Calculated properties

We ran transition-state theory on ωB97M-V//r2SCAN+rVV10 on the reaction Ge-H* + ZnEt2 → Ge-ZnEt* + C2H6 (ligand exchange on a hydrogen-ended surface) on Ge(111), with one H on each top Ge atom (1.25 nm² cell) (remark: not checked against measurements) and found that its lg(k/s⁻¹), adsorbed state → TS, at 300 °C is 0.6 and its lg(k/s⁻¹), adsorbed state → TS, at 400 °C is 2.4.
We ran PBE0-D3(BJ)//ωB97X-D3(BJ) on the reaction of In(OH)2Cl with H2O to form In(OH)3 and HCl in the gas phase and found that its molar reaction enthalpy Δ_rH at T = 298 K is 88.4 kJ/mol.
We ran optB88-vdW//rev-vdW-DF2 on Rh(CH2CHCH2)3 on Rh(111) with 3.8 preadsorbed I atoms per nm² (supercell area of 1.57 nm²) (remark: the same calculation in rev-vdW-DF2 missed its lab check on clean surfaces) and found that its E_ads (negative if bound) is -1.24 eV.
When the surface reaction RuHCl3(ads) + H(ads) → RuCl3(ads) + H2(ads) on Al/Ru-terminated RuAl(110) is calculated with harmonic transition-state theory on optB88-vdW//rev-vdW-DF2 (remark: the same calculation in rev-vdW-DF2 missed its lab check on barriers; the path's real top is probably higher; probably too high; only an estimate, as no saddle converged), the log10(k_f/s⁻¹) at 200 °C, per site at unit coverages is 4.4, the log10(k_f/s⁻¹) at 300 °C, per site at unit coverages is 6.2, the log10(k_f/s⁻¹) at 400 °C, per site at unit coverages is 7.4 and the log10 k_b (s⁻¹ per site, unit coverages) at 300 °C is 11.7.
We ran rev-vdW-DF2//r2SCAN+rVV10 on the reaction N-H* + SiH2(NEt2)2 → N-SiH2(NEt2)* + HNEt2 (first ligand exchange) on Si(100)-2×1 slab with one NH2 on every dimer atom on one side of the row and one H on every dimer atom on the other (cell area 1.18 nm²) (remark: r2SCAN+rVV10 missed its lab check on barriers; a higher saddle may lie on the way; crowded by its periodic images; the by-product is still bonded) and found that its E_a,rev (from adsorbed products) is 0.40 eV.
We ran rev-vdW-DF2 with HSE06 band edges on a substitutional As impurity at the Mg site (As(Mg)) in MgZnO2 (space group Pmc2_1) (ordered compound, μ_i set to the pure elements) (remark: not checked against measurements) and found that its defect formation energy with E_F halfway between the VBM and CBM is 4.04 eV and its stable charge state q at midgap E_F is 1 e.
When cation-deficient wurtzite Zn0.67Mg0.33O with 2.08% of cation sites vacant to compensate Ga on 4.17% of cation sites (unstressed, disorder represented by a single Zn29Mg16Ga2O48 quasirandom cell) is calculated with r2SCAN+rVV10, the mean Born effective charge of zinc at right angles to the c axis is 2.01 e, the average Born effective charge of Zn along the c axis is 2.06 e, the mean Born effective charge of magnesium at right angles to the c axis is 1.89 e, the average Born effective charge of Mg along the c axis is 1.96 e, the mean Born effective charge of gallium at right angles to the c axis is 2.73 e and the average Born effective charge of Ga along the c axis is 2.73 e.
When Ti-O bond breaking by HF(aq) in TiO2 modeled as a Ti(OH)3-OTi(OH)3 cluster (no further explicit waters, etchant at 1 mol/L, an alternative to the lowest path found, a path on which the metal first binds the new group) is calculated with LC-ωPBE-D3(BJ)/SMD//B3LYP-D4 (remark: this method missed its lab check; the metal has fewer neighbors than in many solids, so may react far more easily than its film; the metal may hold too few waters; ωB97M-V's barriers on metals are below measured ones; forms with a further bridge, which can be much lower, were left out), the ΔG‡ at 25 °C (maximum rise in G from the reactants or any prior minimum) is 65.4 kJ/mol.
When an O atom (bonded to 3 In and 2 Zn; 3.33 Å from the defect) at an O vacancy (charge +2; the missing O was bonded to 4 In; nearest metals In at 2.4 Å, In at 2.4 Å, In at 2.5 Å, In at 2.6 Å and Zn at 3.7 Å) in amorphous InZnO_x (In/Zn = 5/1) is calculated with r²SCAN (remark: not checked against measurements; a learned potential made the glass; without the cell's charged background, about 0.2 eV higher per unit of positive charge; with the core hole its sign may differ), the initial-state oxygen 1s core-electron binding energy minus its mean value in the film without defects is 0.33 eV and the initial-state O 1s core-level shift (CLS) from the same atom's binding energy in the pristine structure is 0.21 eV.
We ran r2SCAN+rVV10 on a wurtzite-phase Al0.67Sc0.33N (0001) layer between two grounded Ru (0001) contacts (8 cation planes thick, ordered alloy with zigzag chains of the rarer cation, hcp Ru strained to fit the film, abrupt single-domain model, with 1 N added for each outermost cation at its top interface, polarized away from the top interface, at the interface that the polarization points toward) (remark: not checked against measurements) and found that its interfacial Al–Ru contact density (Al in the film, Ru in the electrode) is 15.7 per nm², its minimum Al(film)–Ru(electrode) interatomic distance d_min is 2.59 Å, its interatomic distance averaged over Al(film)···Ru(electrode) contacts is 2.84 Å, its interfacial Sc–Ru contact density (Sc in the film, Ru in the electrode) is 14.5 per nm², its minimum Sc(film)–Ru(electrode) interatomic distance d_min is 2.78 Å and its interatomic distance averaged over Sc(film)···Ru(electrode) contacts is 3.24 Å.
We ran PBEsol on the band of the bend of OH bonded to Ga and In (the higher in wavenumber of 2 such; one mode per cell) at the reacting site before the step O-H* + HfCl4 → O-HfCl3* + HCl on a-InGaZnO4 (6.9 OH/nm²) (1.2 nm² surface cell) (remark: not checked against measurements; one small patch, and a learned potential made the glass; rough, from few k-points) and found that its in-plane infrared intensity I_x + I_y per cell is 130 km/mol.
We ran HSE06 on Ca on Ga's site next to Sn on Ga's site in β-Ga2O3 (space group C2/m) (charge +1, spin 1/2, on the Ga site with 6 O at a mean 2.00 Å and the Ga site with 6 O at a mean 2.00 Å, about C1 symmetry, nucleus: O with 3 Ga at 1.86 to 1.95 Å, 2.76 Å from the atom with the most spin) and found that its local p-channel spin population (PAW-sphere projection) is 0.037 electrons.
We ran PW6B95-D3(BJ)//ωB97X-D3(BJ) on the gas-phase reaction of MoOCl3 with (CH3)2NNH2 giving MoO(CH3N(CH3)NH)Cl2 and HCl (remark: the same calculation in ωB97M-V missed its lab check on transition metals' reaction enthalpies) and found that its molar reaction enthalpy Δ_rH at T = 298 K is -45.7 kJ/mol.
When the reaction Ge-Ge + CH3OH → Ge-OCH3 + H-Ge of one molecule with one Ge-Ge bond in GeSe (amorphous) (one 2.52 Å Ge–Ge bond selected for low transition-state and low product energies, attacked Ge with 3 Se and 1 Ge neighbours, leaving Ge with 2 Se and 2 Ge neighbours at 96°, 102° and 140° to the bond) is calculated with transition-state theory on r2SCAN+rVV10 (remark: not checked against measurements; a learned potential made the glass; other bonds change too; may be several orders of magnitude too high; a higher saddle may lie on the way; no tunnelling or back reaction), the common logarithm of the rate constant in s⁻¹ at T = 25 °C, given a molecule neighboring the bond is -6.1 and the common logarithm of the rate per bond in s⁻¹ at sorption equilibrium with 1 bar of gas at 25 °C is -15.3.
When SiCl4 on Si-terminated tetragonal WSi2(112) with 14.5 preadsorbed F atoms per nm² (supercell area of 1.24 nm²) is calculated with rev-vdW-DF2 (remark: the surface itself rearranges; the layer rearranges into a lower form than its reference; the layer has a lower arrangement that the search missed; may include a further rebuilding of the surface), the longest Cl–Si bond in the adsorbed species is 2.04 Å.
We ran rev-vdW-DF2//r2SCAN+rVV10 on the etch reaction LaF3(s) + 2 H2O(g) → LaF(OH)2(g) + 2 HF(g) of LaF3 (bulk) (space group P-3c1) (remark: only r2SCAN+rVV10 has a lab check's verdict) and found that its overall reaction energy, normalized per atom removed is 5.32 eV.
When the aqueous reaction H3PO4 + Zn(OH)(TeH)(H2O)2 → Zn(OH)(OP(O)(OH)2)(H2O)2 + TeH2 (1 M in pure H2O, no dissociation, no explicit solvent waters) is calculated with ωB97M-V/SMD//B3LYP-D4 (remark: checked against only a few measurements), the reaction free energy at 25 °C is -1.7 kJ/mol and the E_el(products) − E_el(reactants) is -11.7 kJ/mol.
We ran ωB97M-V//ωB97X-D3(BJ) on the reaction of Mo(CH2CHCH2)4 with HI to form Mo(CH2CHCH2)3I and CH3CHCH2 in the gas phase (remark: this method missed its lab check on activation energies) and found that its TS enthalpy at 298 K relative to separated reactants (singlet pathway, step 1 of 2) is 64.8 kJ/mol.
When the In-Zn pair (In(Ga)–Zn(Ga)) in hexagonal GaN (charge 0, spin 1/2, about Cs symmetry, nucleus: Zn with 4 N at 1.98 to 2.13 Å, part of the defect, 2.13 Å from the atom with the most spin) is calculated with HSE06 (remark: the isotropic part lacks core polarization), the principal component of A(⁶⁷Zn) with the smallest absolute value is -39.1 MHz, the ⁶⁷Zn principal hyperfine coupling constant (intermediate in magnitude) is -58.8 MHz and the zinc-67 hyperfine interaction along the principal axis of strongest coupling is -65.8 MHz.
When an O atom (of a hydroxyl; neighbours Ga at 1.96 Å (which has 5 O), In at 2.13 Å (6 O); H at 0.989 Å; 0.99 Å from the defect) at interstitial H (charge +1; as a hydroxyl; nearest metals Ga at 2.5 Å, Ga at 2.6 Å, In at 2.7 Å, Ga at 3.2 Å and Ga at 3.4 Å) in amorphous InGaO_x (In/Ga = 1/5) is calculated with LAK on r2SCAN geometries (remark: such values missed their lab check; a learned potential made the glass; includes a lasting rearrangement of the glass), the ¹⁷O quadrupole coupling constant (C_Q) is 6.71 MHz and the asymmetry parameter of the nuclear quadrupole interaction is 0.73.
We ran r2SCAN+rVV10 on a surface Al atom (bonded to 8 Al, and to F of the adsorbate; 0.4 Å above the adsorbate-free surface's top heavy atom) beside reacted NF3 (split into N (on Al) and 3 × F (on Al)) on clean Al(111) surface (at a coverage of 0.91/nm²) (remark: other products may be lower) and found that its shortest Al–Al bond is 2.62 Å, its largest bonded Al–Al distance is 2.95 Å and its aluminum–fluorine bond distance to the adsorbate is 1.83 Å.
We ran optB86b-vdW on a van der Waals heterostructure of monolayer ZrS2 on polar monolayer In2Te3 (α-In2Se3 structure) (commensurate 2×2/√3×√3 heterobilayer, twist angle 30°, strain applied to the polar layer, whose dipole points away from ZrS2 on its 6-fold coordinated face) (remark: not checked against measurements) and found that its vacuum-to-vacuum electrostatic potential step (top minus bottom) is -1.150 V.
When the P-S pair (P(Si)–S(O)) in low quartz (SiO2) (charge 0, spin 1/2, about C1 symmetry, nucleus: O with 1 P at 1.59 Å and 1 Si at 1.64 Å, 1.59 Å from the atom with the most spin) is calculated with DD-PBE0 on HSE06 geometries (remark: this charge is never the stable one), the Fermi contact hyperfine coupling a_iso of ¹⁷O is -8.79 MHz, the ¹⁷O anisotropic hfi parameter (A∥ − a)/2 is -2.90 MHz, the ¹⁷O quadrupolar coupling constant C_Q is -7.56 MHz and the net spin within the atom's Voronoi cell is 0.013 electrons.
We ran RPBE//rev-vdW-DF2 on the reaction Al(C2H5)(Cp)* → Al(C2H5)* + (Cp)* on Al/Sc-terminated Al3Sc(111) (remark: this method puts whole depositions too far uphill) and found that its energy change of the surface reaction, each species adsorbed on its own is -0.96 eV.